Simulation summary

crystal; space group; system; functional; remark; result
amorphous InGaZnO_x (In/Ga/Zn molar ratio 5/1/6); -; "O atom (bonded to 4 Zn; 3.01 Å from the defect) at interstitial H (charge -1; as a hydroxyl; nearest metals In at 2.6 Å, Zn at 2.6 Å, In at 2.7 Å, Zn at 2.7 Å and In at 2.8 Å)"; HSE06 on r²SCAN geometries; "such values missed their lab check; a learned potential made the glass; the structure isn't a minimum in HSE06; it may ionize in a larger cell; metals trap two of the electrons, and in HSE06 such forms are almost never as stable as charge +1"; ¹⁷O quadrupolar coupling constant C_Q -2.66 MHz
niobium trialuminide; I4/mmm, tetragonal; D022 structure, in tension along [110], other stresses relaxed; r2SCAN; -; "d(Nb–Al) of the most stretched bond at tensile strain ε = 0% 2.710 Å; d(Nb–Al) of the most stretched bond at tensile strain ε = 1% 2.737 Å; d(Nb–Al) of the most stretched bond at tensile strain ε = 2.5% 2.777 Å; d(Nb–Al) of the most stretched bond at tensile strain ε = 5% 2.845 Å; d(Nb–Al) of the most stretched bond at tensile strain ε = 7.5% 2.913 Å; d(Nb–Al) of the most stretched bond at tensile strain ε = 10% 2.981 Å"
Pt(111), with a quarter layer of O in fcc hollows (2×2); -; "reaction Ru(dmbd)(CO)3 → Ru(dmbd)(CO)2* + CO* (dissociative adsorption; dmbd = 2,3-dimethylbutadiene), lateral cell area of 1.07 nm²"; r²SCAN+rVV10; not checked against measurements; "energy of adsorption before reaction, with negative values for bound states -1.73 eV; reaction energy from separated reactants to product -2.41 eV"
β-Si3N4; P63/m; Ge on Si's site next to a vacancy of Si, in its lowest form at each charge; r2SCAN; not checked against measurements; "relaxation volume in charge state -2 with the Fermi level at the valence band maximum 2.7 Å3; V_rel (q = -2, E_F = CBM) -2.0 Å3; sensitivity of the defect formation energy to biaxial tensile strain in the (001) plane, charge state -2, electron chemical potential at the VBM 19 meV/%; strain derivative of the defect formation energy for uniaxial stress along [100] (tensile strain positive), charge state -2, E_F at the VBM, minimum over defect orientations -43 meV/%; formation energy change per unit tensile strain under [100] uniaxial stress, highest value over orientations, q = -2, E_F at the valence band maximum 93 meV/%"
AlPt; P2_13, cubic; isolated [111] wire in vacuum, 1.09 nm in diameter,, Al27Pt27 per period, 54 atoms in total; PBEsol + non-self-consistent spin-orbit coupling on rescaled r²SCAN geometries; partly reconstructed from the ideal cut; N(E_F) 0.466 states/(eV atom)
Mo(110), with half a layer of O in threefold hollows (2×1); -; "N atom (bonded to 3 C; one of 2 alike) of intact adsorbed 1,3-dimethylimidazol-2-ylidene, coverage 0.89 per nm²"; PBEsol ΔSCF on r²SCAN+rVV10 geometries; its lab check passed, but had no case like this; BE(N 1s) relative to the Fermi edge with single-line experimental calibration 400.75 eV
clean C54-TiSi2(001) with adsorbed CF; -; coverage 0.64 per nm², reacted: split into C (on Si and Ti) and F (on Ti), 1 C-F bond opened; r²SCAN+rVV10; "not checked against measurements; the thin slab distorts; the surface is metastable, as it has a lower form; other products may be lower"; E_ads for reactive adsorption from the gas phase (negative if exothermic) -7.78 eV
gas-phase dissociation ZrCl4(NMe3) → ZrCl4 + NMe3; -; -; PBE0-D3(BJ)//ωB97X-D3(BJ); not checked against measurements; D_0 0.99 eV
gas-phase dissociation c-C5HF7 → C5HF6 (SMILES F[C]1C(F)=CC(F)(F)C1(F)F) + F; -; parent molecule: 1,3,3,4,4,5,5-heptafluorocyclopentene; ωB97M-V//ωB97X-D3(BJ); not checked against measurements; D_0 4.50 eV
amorphous Al2O3 with 7.2×10¹⁴ OH/cm²; -; "reaction Mo(CO)6 → Mo(CO)5* + CO at a full inhibitor layer of (dimethylamino)trimethylsilane (bound by SiMe3(NMe2) + H* → SiC3H9* + C2H7N; 2.7 per nm²), less one molecule per cell,, 1.11 nm² slab cell, gas phase at 10 Pa"; transition-state theory on ωB97M-V//r²SCAN+rVV10; "not checked against measurements; one patch of a glass that a learned potential made; the slab has a lower form; with estimated vibrations"; "log10 of the net rate per site in s⁻¹ at 150 °C, ignoring competing reactions -8.5; log10 of the net rate per site in s⁻¹ at 250 °C, ignoring competing reactions -7.1; log10 of the net rate per site in s⁻¹ at 350 °C, ignoring competing reactions -6.2"
amorphous InGaZnO_x (In/Ga/Zn molar ratio 2/1/1); -; "O atom (bonded to 1 In, 2 Ga and 1 Zn; 3.73 Å from the defect) at interstitial H (charge +1; as a hydroxyl; nearest metals Zn at 2.2 Å, Ga at 2.4 Å, Zn at 2.4 Å, In at 2.6 Å and In at 2.8 Å)"; r2SCAN; "such values missed their lab check; a learned potential made the glass"; "¹⁷O quadrupolar coupling constant C_Q 3.77 MHz; EFG tensor asymmetry 0.80"
SiMe3Cl adsorbed on α-cristobalite SiO2(101) with 4.9 Si-CH3 per nm²; -; non-dissociative adsorption, θ = 0.61 nm⁻²; RPA@PBEsol//r²SCAN+rVV10; not checked against measurements; adsorption energy, defined as E(adsorbate/surface) − E(surface) − E(free adsorbate) -0.23 eV
SiH3(NMe2) adsorbed on fluorinated wurtzite ZnO(10-10), with 11.9 F per nm²; -; non-dissociative adsorption, θ = 0.75 nm⁻²; RPBE-D3//r²SCAN+rVV10; "not checked against measurements; the surface is metastable, as it has a lower form; at best metastable, as a reacted form is lower in r2SCAN+rVV10; a bond of the surface opens"; adsorption energy, defined as E(adsorbate/surface) − E(surface) − E(free adsorbate) -1.25 eV
GaP; F-43m; Si on Ga's site at the antiphase boundary on (110), after sliding sideways from the ideal structure, charge +1, relative to its site in the bulk; PBEsol on rescaled r²SCAN geometries (VASP); "not checked against measurements; the reference site may not be converged"; "relative energy of the site adjacent to 3 P and 1 Ga atoms at a distance of 0.9 Å from the middle of the fault -0.087 eV; segregation energy at a site with 4 phosphorus neighbours, 2.9 Å from the fault centre 0.117 eV"
monoclinic HfO2; P21/c; P on O's site, on the O site with 3 Hf neighbours at a mean 2.08 Å, net spin 1 μB at charge +2 and 0 μB at charge +1, in a metastable form at charge +1; DD-r²SCAN; "it has rearranged away from the named sites; one charge is never the lowest (negative U)"; "trap level E_t − E_v (+2/+1) 3.12 eV; trap depth E_c − E_t (+2/+1) 3.46 eV"
gaseous CuFCl⁻; -; singlet, anion of: chlorofluorocopper; ωB97X-D3(BJ); -; "harmonic frequency ω_1 (of 4 modes, lowest first) 137 cm^-1; harmonic frequency ω_2 (of 4 modes, lowest first) 139 cm^-1; harmonic frequency ω_3 (of 4 modes, lowest first) 326 cm^-1; harmonic frequency ω_4 (of 4 modes, lowest first) 531 cm^-1"
HZO; Pc, monoclinic; Si_{Hf}-V_{O} complex, polar orthorhombic polymorph, (001) planes occupied alternately by hafnium and zirconium, defect of net charge -2 at the oxygen position 2.04 to 2.13 Å from 2 Hf and 2.17 Å from 1 Zr; r2SCAN; -; "QTAIM charge of a single O atom 1.9 Å away from the defect centre -1.51 e; QTAIM charge of a single O atom 2.1 Å away from the defect centre -1.50 e; average partial charge from Bader analysis of 2 oxygen atoms 2.8 Å away from the defect center -1.27 e; QTAIM charge of a single Hf atom 2.8 Å away from the defect centre 2.47 e; QTAIM charge of a single O atom 2.9 Å away from the defect centre -1.32 e; QTAIM charge of a single Zr atom 3.0 Å away from the defect centre 2.57 e"
gaseous Sn(C5H4NSe)2(Me)2 (C5H4NSe has SMILES [Se-]c1ccccn1); -; from the crystal with space group Pna21, 8 formula units per primitive cell; rev-vdW-DF2; -; "dipole moment 4.38 D; average Sn–Se bond length 2.655 Å; average Sn–C bond length 2.156 Å"
amorphous In-Ga oxide (In:Ga = 3:1); -; "O atom (bonded to 4 In; 3.94 Å from the defect) at interstitial H (charge -1; as a hydroxyl; nearest metals In at 2.4 Å, In at 2.5 Å, In at 2.6 Å, Ga at 2.9 Å and In at 2.9 Å)"; r2SCAN; "such values missed their lab check; a learned potential made the glass; it may ionize in a larger cell; metals trap two of the electrons, and in HSE06 such forms are almost never as stable as charge +1"; "¹⁷O quadrupolar coupling constant C_Q 2.34 MHz; EFG tensor asymmetry 0.35"
molybdenum disilicide(100); I4/mmm, tetragonal; silicon atom 0.03 Å under the top atom of a C11b-type slab, 16.0 Å thick, cut with steps in a cell measuring 3.20 by 15.63 Å; r2SCAN; -; "partial charge from Bader analysis -0.14 e; minimum Si-Si distance 2.496 Å"
a-InGaZnO4 (cooling rate 3 K/ps); -; O atom (bonded to 1 In, 1 Ga and 1 Zn at 1.88 to 2.09 Å), pristine structure from quench run 3; HSE06 on r²SCAN geometries; "such values missed their lab check; a learned potential made the glass"; ¹⁷O quadrupolar coupling constant C_Q 4.44 MHz
rocksalt Al0.75Sc0.25N co-doped with 4.17% Be on the cation sublattice and 4.17% O on the anion sublattice; -; stress-free, Al34Sc12Be2N46O2 SQS supercell, one configuration; r²SCAN+rVV10; -; "effective coordination number of aluminum 5.8; average bond distance of Al to its bonded neighbors 2.050 Å; effective coordination number of scandium 5.9; average bond distance of Sc to its bonded neighbors 2.148 Å; effective coordination number of beryllium 3.0; average bond distance of Be to its bonded neighbors 1.731 Å"
bare RuAl(110); -; Ru atom (bonded to 4 O, and to 2 Al and 2 Ru of the surface) of intact adsorbed RuO4, coverage 1.00 per nm²; r²SCAN ΔSCF on r²SCAN+rVV10 geometries; "not checked against measurements; partly dissociated, with a bond stretched by over 18%; at best metastable, as a reacted form is lower; less sure for a transition metal in a compound"; "Ru 3d5/2 binding energy shift relative to Ru bonded to 4 O in gas-phase RuO4, with the work function of the adsorbate-free surface added -11.32 eV; initial-state Ru 3d5/2 binding energy shift (vs. Ru bound to 4 O in gaseous RuO4, work function of the adsorbate-free surface added) -6.95 eV; screening contribution ΔE_scr to the Ru 3d5/2 XPS shift from Ru with 4 O nearest neighbours in RuO4 vapour, after adding the surface's pre-adsorption work function -4.37 eV"
TaMo2B2; P4/mbm; r2SCAN structure; r²SCAN + Boltzmann transport with a constant mean free path; this method missed its lab check; "295 K Hall concentration (unsigned, from the mean Hall coefficient) 3.17 ×10²² cm⁻³; μ_Hall/ℓ (T = 295 K, MFP ℓ in nm) 1.93 cm²/Vs"
HF-induced Ge-Ge bond breaking in Ge(OH)3-GeH3 (a germanium cluster model) in water; -; 3 additional explicit water molecules, 1 M etchant, associative mechanism; LC-ωPBE-D3(BJ)/SMD//B3LYP-D4; this method missed its lab check; "complexation free energy at 25 °C (reactant complex minus separated reactants) 20.8 kJ/mol; free-energy difference at 25 °C (first intermediate, an adduct, minus separated reactants) 53.5 kJ/mol; second-intermediate free energy referenced to the free reactants (bond broken, entering group bonded to the centre, 25 °C) 170.8 kJ/mol; free energy of the product complex with respect to the isolated reactants at 25 °C 22.4 kJ/mol"
wurtzite GaN; P63mc; vacancy of Ga, net spin 3 μB at charge 0 and 2 μB at charge -1; HSE06; the spin is unsure; "trap level E_t − E_v (0/−1) 1.42 eV; trap depth E_c − E_t (0/−1) 1.79 eV"
an O vacancy in a stack of amorphous SiO2 between Ru(0001) electrodes with 1.1 more O per nm²; -; 1.8 Å from the electrode's outer plane at interface 2, at a site bonded to 2 Ru + 1 Si, 10.5×10¹³ per cm²; r2SCAN; "one site in one model; only its sign was checked against measurements"; electron injection barrier shift (positive = EWF increase) 0.32 eV
oxygen-deficient Al-doped rutile TiO2 (2 Ti-site Al and 1 O vacancy in 8 f.u.); -; (110) epilayer, -1% biaxial strain, most stable atomic arrangement identified, sp. gr. Cm; PBEsol; not checked against measurements; "ΔE_strain relative to the unstrained structure 9.6 meV per formula unit; ⟨σ_∥⟩ (tension positive) -5.1 GPa"
hydroxylated (001) surface of anatase TiO2 with 4.7 terminal OH groups per nm²; -; "N atom (in C4H12N2Ti; bonded to 2 C and Ti) of the adsorbed product of the step O-H* + O-Ti(NMe2)3* → (O)2Ti(NMe2)2* + HNMe2 (earlier: Ti(NMe2)4 binds at O-H and loses NMe2 as HNMe2), adsorbed at an areal density of 0.78/nm²"; HSE06 ΔSCF on r²SCAN+rVV10 geometries; "not checked against measurements; the real surface's full reconstruction is left out; the product may have lower forms"; N 1s core-level shift with respect to N bound to 2 C and Ti in gaseous Ti(NMe2)4 0.37 eV
InRuSc2; P4/mmm, tetragonal; -; PBEsol; not checked against measurements; "areal ballistic conductance for transport normal to the (001) plane 0.501 ×10¹⁵ S/m²; areal ballistic conductance for transport normal to the (100) plane 0.334 ×10¹⁵ S/m²; areal ballistic conductance for transport normal to the (110) plane 0.379 ×10¹⁵ S/m²; areal ballistic conductance for transport normal to the (101) plane 0.409 ×10¹⁵ S/m²; areal ballistic conductance for transport normal to the (111) plane 0.417 ×10¹⁵ S/m²; orientation-averaged ballistic conductance per unit area 0.444 ×10¹⁵ S/m²"
wurtzite-type AlN; -; (0001) epitaxial film, in-plane biaxial strain -2%; PBEsol; the same calculation in HSE06 missed its lab check; calculated bandgap 4.45 eV
interstitial H near the a-HfO2/a-InGa3Zn2O8 interface; -; distance to interface 2 = 6.0 Å, in a-HfO2, CN(O) = 1 at q = +1, CN(Hf) = 2 at q = -1, E_F - E_VBM(a-InGa3Zn2O8) = 0, μ referenced to H2 molecules; HISS; "one site in one model; not converged with the cell's size; not checked against measurements"; formation energy of the defect with charge q = +1 -3.95 eV